Calculated properties

Compound	Case	Functional	Remark	Free energy of adsorption with harmonic vibrational contributions at 200 °C and 10 Pa [eV]	Free energy of adsorption with harmonic vibrational contributions at 300 °C and 10 Pa [eV]	Free energy of adsorption with harmonic vibrational contributions at 400 °C and 10 Pa [eV]
C₂H₂ adsorbed on RhAl(110) exposing both Al and Rh atoms	-	RPBE//rev-vdW-DF2	the same calculation in rev-vdW-DF2 missed its lab check on binding energies	-0.44	-0.18	0.07
adsorbed SiCl₃I on the Ru/Si-terminated (110) surface of CsCl-type RuSi	-	r²SCAN+rVV10//rev-vdW-DF2	the same calculation in rev-vdW-DF2 missed its lab check on binding energies	0.44	0.69	0.94
Rh(MeCp)(chd) adsorbed on Rh(211)	chd: 1,3-cyclohexadiene	rev-vdW-DF2	this method missed its lab check on binding energies	-1.76	-1.45	-1.15
Co(acac)2 adsorbed on Si-terminated CoSi2(111)	acac: acetylacetonate	optB88-vdW//rev-vdW-DF2	the same calculation in rev-vdW-DF2 missed its lab check on binding energies	-0.35	0.00	0.35